{"formula": "Ca3TaN3", "sg": "Cmcm", "case": "(001) surface, 10.2 Å film", "xc": "BLYP", "remark": "doubtful: it includes the strain energy of another functional's geometry", "surface formation energy [J m-2]": 0.7}
{"formula": "MgHf2In3 (110) surface", "sg": "P4/mmm", "case": "d_slab = 4.4 Å", "xc": "vdW-DF3-opt1", "remark": "doubtful: it includes the strain energy of another functional's geometry", "surface formation energy [J m-2]": 1.2}
{"formula": "TaIrCo (10-10) surface", "sg": "P6_3/mmc", "case": "d_slab = 14.6 Å", "xc": "PET-OMat-S (machine-learned potential)", "surface formation energy [J m-2]": 2.4}
{"formula": "MgLaPd2Al (100) surface", "sg": "P4/nmm", "case": "d_slab = 8.5 Å", "xc": "r2SCAN+rVV10", "surface formation energy [J m-2]": 1.3}
{"formula": "Mg2Rh", "sg": "I4/mmm", "case": "(110) surface, 6.7 Å film", "xc": "SevenNet-l3i5 (machine-learned potential)", "surface formation energy [J m-2]": 0.9}
{"formula": "SnGeTe3 (010) surface", "sg": "Ima2", "case": "d_slab = 12.6 Å", "xc": "HSE12", "remark": "doubtful: it includes the strain energy of another functional's geometry", "surface formation energy [J m-2]": 0.0}
{"formula": "Al2SiTe (110) surface", "sg": "I-42d", "case": "d_slab = 14.7 Å", "xc": "optB88-vdW", "remark": "doubtful: it includes the strain energy of another functional's geometry", "surface formation energy [J m-2]": 0.8}
{"formula": "CaZn3Ge2 (110) surface", "sg": "C2/m", "case": "d_slab = 7.8 Å", "xc": "PET-OMAD-S (machine-learned potential)", "surface formation energy [J m-2]": 0.8}
{"formula": "RuO2 (ruthenium dioxide)", "sg": "C2/m", "case": "(001) face, d_slab = 10.8 Å", "xc": "r²SCAN", "surface formation energy [J m-2]": 1.1}
{"formula": "Hf2CN4", "sg": "P-3m1", "case": "(11-20) surface, 5.3 Å film", "xc": "GGA-PBEsol", "surface formation energy [J m-2]": 1.5}
{"formula": "La2PdAgGe2", "sg": "P-6m2", "case": "(11-20) surface, 8.8 Å film", "xc": "WC", "remark": "doubtful: it includes the strain energy of another functional's geometry", "surface formation energy [J m-2]": 1.3}
{"formula": "Ba2Cu2BiS5 (010) surface", "sg": "C2/m", "case": "d_slab = 4.0 Å", "xc": "PET-MAD-S 1.6 (machine-learned potential)", "surface formation energy [J m-2]": 0.5}